| Crystal | Space group | Method | Total energy with respect to the P63/mmc structure [meV per atom] |
|---|---|---|---|
| BN | F-43m | r²SCAN+rVV10 | 22.18 |